Simulation summary

## InGaSe3 in R32
DFT-PBEsol results
elastic constant C33: 100.9 GPa
elastic constant C44: 11.99 GPa
Poisson's ratio (Hill average): 0.379
longitudinal speed of sound in a polycrystal: 3.926 km/s
transverse speed of sound in a polycrystal: 1.736 km/s
elastic Debye temperature: 204.2 K